Simulation summary

Formula, System, Theory, Remark, Result
GaN (gallium mononitride), "cadmium-vacancy pair (Cd_{Ga}–Va_{Ga}), net spin 3 μB at charge -1 and 2 μB at charge -2", r2SCAN, "the spin is unsure; the pair isn't bound at some charges; the carrier moves to other atoms on the way, and a lower barrier may exist; such barriers missed their lab check, and real ones can be far lower", "classical electron-capture energy barrier from the crossing of the configuration-coordinate curves, initial charge -1 0.70 eV; Marcus barrier height for electron trapping at the defect with charge -1 0.40 eV"
hydroxylated anatase TiO2(001) surface (4.7 terminal OH/nm²), "Si atom (in SiH3; bonded to 3 H, and to O of the surface) of the adsorbed product of the step O-H* + SiH3(NiPr2) → O-SiH3* + HNiPr2, coverage 0.78 per nm²", r2SCAN on r2SCAN+rVV10 geometries, the real surface's full reconstruction is left out; the product may have lower forms, "ground-state Bader charge of Si 2.76 e; QTAIM charge of Si in the presence of the core hole, including the hole's charge 2.21 e; extra electrons in the adsorbate's Bader volumes with the core hole relative to the ground state (overestimate of charge transfer) 0.27"
Si at the Σ9 symmetric tilt boundary with GB plane (221) and tilt axis [1-10] in bcc W, one solute atom per 0.90 nm², PBEsol, the same calculation in r2SCAN missed its lab check, solute segregation energy to the lowest-energy site from a substitutional site in bulk W (negative if bound) -1.96 eV
otherwise H-covered Ge(001) with a (2×1) reconstruction, "reaction Si3H8(g) → Si2H5* + SiH3* (dissociative adsorption; Si2H5 goes to the Ge atom and SiH3 to the Sn atom) at the two atoms of one dimer (bare Ge and bare Sn), 2.56 nm² cell", HSE06-D3(BJ)//r2SCAN+rVV10, r2SCAN+rVV10 missed its lab check on barriers; one fragment hasn't reached its own site; other bonds change too, barrier for the reverse reaction 0.33 eV